Simulation summary

formula & space group & system & theory & result \\
\hline
O$_{4}$SiZn$_{2}$ (101) & I$\bar{4}$2m & slab thickness = 8.1 Å & r²SCAN & VBM depth below vacuum 7.4 eV \\
SrBPO5 & P3121 & neutral He interstitial, 24-atom cell & HSE06 & largest host-atom relaxation distance 0.448 Å \\
ordered In$_{0.5}$Ga$_{0.5}$S (010) & P2$_{1}$/m & slab thickness = 9.2 Å & r2SCAN+rVV10 & VBM depth below vacuum 5.0 eV \\
BMoTa (001) & Cmcm & slab thickness = 4.7 Å & r²SCAN & mean nearest-neighbour distance 2.145 Å; slab thickness between the outermost nuclei 3.042 Å; shortest interatomic distance 1.779 Å \\